When the (101) surface of Ca2Bi (I4/mmm) (ending in Ca over Ca and Bi, from the bulk band edges) is calculated with HSE06, the conduction band minimum below the vacuum level is 2.52 eV.

We ran HSE06 on the (10-11) facet of strontium iridium phosphide SrIr<sub>2</sub>P<sub>2</sub> (P3<sub>2</sub>21) (terminated by half a layer of SrIr over P, from the bulk band edges) and found that its E<sub>vac</sub> − E<sub>VBM</sub> is 3.86 eV.